SiGe (F-43m) with P on 1.56% of the Ge sites (3.7×10²⁰ cm⁻³), ordered alloy, periodic array of neutral dopants, at the undoped r2SCAN lattice, no spin-orbit coupling by r2SCAN (remark: the same calculation in HSE06 missed its lab check) → E_F − E_VBM 0.897 eV, m*_e,opt 0.345 m₀, ω_p (unscreened) 1.21 eV
ZnO (P63mc) with Ti on 2.78% of the Zn sites (1.2×10²¹ cm⁻³), periodic array of neutral dopants, at the undoped r2SCAN lattice, no spin-orbit coupling by TASK on r²SCAN geometries (remark: the same calculation in HSE06 missed its lab check; the band is ill-defined, so it's taken as rigid; dopant states pin the Fermi level, so the carrier count is an estimate) → E_F − E_VBM 3.491 eV, absorption-edge blueshift 1.618 eV
Hf-substituted ZnO (P63mc, Zn-site dopant fraction 2.08%, dopant density 8.8×10²⁰ cm⁻³), periodic dopants in the neutral charge state, lattice vectors of the r2SCAN-relaxed undoped host, spin-orbit effects omitted by TASK on r²SCAN geometries (remark: the same calculation in HSE06 missed its lab check) → E_F − E_VBM 3.363 eV, absorption-edge blueshift 1.480 eV, m*_e,opt 0.510 m₀, ω_p (unscreened) 2.18 eV
ZnO (P63mc) with Ge on 2.08% of the Zn sites (8.8×10²⁰ cm⁻³), periodic array of neutral dopants, at the undoped r2SCAN lattice, no spin-orbit coupling by TASK on r²SCAN geometries (remark: the same calculation in HSE06 missed its lab check; the Fermi level is uncertain) → E_F − E_VBM 3.288 eV, absorption-edge blueshift 1.405 eV
4H-SiC (P63mc) with P on 6.25% of the Si sites (3.0×10²¹ cm⁻³), periodic array of neutral dopants, site beside 4 C (quasi-cubic), at the undoped r2SCAN lattice, site symmetry 3m, no spin-orbit coupling by LAK on r²SCAN geometries (remark: the same calculation in HSE06 missed its lab check; another form is close in energy, and other methods may prefer it; the Fermi level is uncertain) → E_F − E_VBM 3.313 eV
3C-SiC (F-43m) at a substitutional P doping level of 7.6×10²⁰/cm³ (1.56% of C sites), periodic dopants in the neutral charge state, lattice vectors of the r2SCAN-relaxed undoped host, spin-orbit effects omitted by TASK on r²SCAN geometries (remark: the same calculation in HSE06 missed its lab check) → E_F − E_VBM 2.346 eV, m*_e,opt 0.321 m₀, ω_p (unscreened) 1.80 eV